chlorine-on-oxygen substitutional defect in InGaZnO4 (amorphous), EF at CBM, vs. ½Cl2 and ½O2, original O-site coordination: 1 Ga (1.82 Å) + 2 In (2.10, 2.11 Å); DD-PBE0 (remark: a learned potential made the glass; not checked against measurements; one site in one model); formation energy (charge +1) 1.54 eV; formation energy (charge -1) 2.33 eV
BCl2 adsorbed on Ru(0001); RPBE//rev-vdW-DF2 (remark: the same calculation in rev-vdW-DF2 missed its lab check; some starts fell apart, so it may be short-lived); formation energy (against HCl(g), BH3(g) and H2(g)) -2.14 eV